Computed values

Nb₂TaSiGe₅ (C2) by DFT-HSE06 → formation energy -0.4 eV atom⁻¹
CsTlMg2Sb2 (P-3m1) by DFT-r2SCAN → formation energy -0.5 eV atom⁻¹
CaMgPb₂P₄ (Aem2) by AM05 (remark: doubtful: it includes the strain energy of another functional's geometry) → formation energy -0.1 eV atom⁻¹
MgTaCo₆ (P4/mmm) by DFT-PBEsol → formation energy 0.0 eV atom⁻¹
SrCu₃InS₄ (Ama2) by PET-OMat-S (machine-learned potential) → formation energy -0.7 eV atom⁻¹
Pb₃H₄Br₂ (P3̄m1) by DFT-PBEsol → formation energy 0.0 eV atom⁻¹
Hf2S3 (C2/m) by DFT-r2SCAN → formation energy -1.8 eV atom⁻¹
Ta₄RhNi (I422) by DFT (LDA) → formation energy -0.3 eV atom⁻¹
Sr₂CuPd₃P₄ (P4̄m2) by DFT-PBEsol → formation energy -0.8 eV atom⁻¹
CdSc₂CSn (P4/mmm) by DFT-HSE06 (remark: doubtful: it includes the strain energy of another functional's geometry) → formation energy -0.4 eV atom⁻¹
Na2NiPbO4 (P2/m) by DFT-r2SCAN → formation energy -1.4 eV atom⁻¹
HfZr2Ru4Ge4 (Immm) by DFT-PBEsol → formation energy -0.6 eV atom⁻¹